Simulation summary

Ag2PtF6 (P-3m1) (on the lattice of K2PtF6) was studied in GGA-PBEsol, where its lowest ω_opt(Γ) (< 0 if imaginary) equals -116.2 1/cm, its average high-frequency dielectric constant equals 3.218, its directionally averaged long-wavelength refractive index equals 1.794 and its signed birefringence (nε − nω) equals -0.151.
Within r²SCAN, MgYNi2 (P63/mmc) is found to have a ΔHf of -0.25 eV/atom.
Au8Ge (I4/mmm) was studied in HSE, where its calculated band-gap energy equals 0.00 eV.
Within MACE-MPA-0 (machine-learned potential), rhombohedral Ag2PdMg4 (R-3m, rhombohedral) is found to have an elastic stiffness c44 of 20.11 GPa, a Hill-averaged Poisson ratio of 0.309, a longitudinal acoustic velocity (polycrystalline average) of 4.036 km/s, a polycrystalline transverse sound velocity of 2.122 km/s and a Debye temperature from elastic constants of 261.7 K.
Within PET-OMat-S (machine-learned potential), Fe2Co3Pt2Ni (Amm2) is found to have a lowest ω_opt(Γ) (< 0 if imaginary) of 42.98 1/cm.
trigonal Nb6C5N (P-31m, trigonal) (ε_biax = -1.5% in the (0001) plane, all other strains zero) was studied in PET-OMAD-S (machine-learned potential), where its strain energy equals 10.83 meV atom⁻¹ and its mean in-plane stress σ∥ (positive = tensile) equals -11.06 GPa.
tetragonal IrFeO4 (I41md, tetragonal) was studied in vdW-DF, where its density of states within about 0.4 eV of the Fermi energy equals 0.500 states/eV per atom and its largest on-site spin moment equals 1.089 μB.
triclinic Mo2O2ICl7 (P1, triclinic) (-0.75% (100) biaxial strain) was studied in r²SCAN+rVV10, where its lattice parameter a equals 6.298 Å, its unit-cell edge length b equals 6.448 Å, its lattice constant c equals 7.876 Å, its ρ_calc equals 3.475 g/cm3, its average nearest-neighbour interatomic distance equals 2.131 Å and its shortest O–neighbor distance in the first coordination shell equals 1.703 Å.
rhombohedral VBaH6 (R-3, rhombohedral) was studied in HSE, where its net magnetization equals 0.12 μ_B/atom.
Within PBEsol+DMFT, tetragonal NiAgCuCa2O2S2 (I-4m2, tetragonal) is found to have a largest screened d-shell local moment in the paramagnetic phase of 1.611 μB and a maximum short-time (τ = 0) d-shell moment of 1.712 μB.
Within r²SCAN, orthorhombic Ti4Sn3SrO12 (Amm2, orthorhombic) (at 8 GPa) (remark: doubtful) is found to have an average electron effective mass of 0.98 m_0.
Within r²SCAN, hexagonal In3AgAu2Ca3 (P-62m, hexagonal) is found to have a lattice parameter a of 7.981 Å, a lattice constant c of 3.881 Å, a ρ_calc of 7.497 g/cm3 and an average nearest-neighbour interatomic distance of 2.971 Å.
orthorhombic C2H6Cl5SeTa (Cmc21, orthorhombic) (at 1 GPa) was studied in HSE06+D3, where its calculated band-gap energy equals 3.24 eV.
tetragonal Al4MgRh5 (P4/mmm, tetragonal) was studied in r²SCAN+SOC, where its ΔHf equals -1.07 eV/atom.
Within r²SCAN, Ta4CrFe3 (I4/mmm) (I4/mmm order with 50% unlike pairs) (remark: doubtful) is found to have a ΔHf of -0.01 eV/atom.
tetragonal Au2SrBaS2F2 (P4mm, tetragonal) was studied in HSE, where its V/N equals 19.9 A^3/atom.